Simulation summary

r2SCAN+rVV10 gives SO$_2$F$_2$ (P4$_1$2$_1$2, No. 92) a sulfur electric field gradient (V$_{zz}$) of -11.5 ×10²¹ V/m², an EFG asymmetry parameter η at the S site of 0.29, a magnitude of the S quadrupole coupling constant of 19.3 MHz, a frequency of the uppermost S NQR line of 9.78 MHz, an oxygen electric field gradient (V$_{zz}$) of 12.0 ×10²¹ V/m² and an EFG asymmetry parameter η at the O site of 0.18. r2SCAN+rVV10 shifted to the HSE06 gap gives Rb$_3$LaPm$_2$S$_6$ (C2/m, No. 12) a static refractive index n(0) of 2.15, a clamped-ion dielectric permittivity ε(∞) of 4.61, a 589 nm refractive index of 2.25, a birefringence Δn at long wavelengths of 0.103, a birefringence (λ = 589 nm) of 0.129 and an Abbe number of 14. r2SCAN+rVV10 predicts that CsTlPo2 (I4/mcm) has a Po 6p electron count per atom (filled states) of 4.5 and a DOS-weighted average of E − E$_{VBM}$ over occupied Po 6p states of -1.29 eV. r²SCAN predicts that BaZnZr$_2$N$_4$ (Cmcm, No. 63) has a bulk elastic modulus of 163 GPa.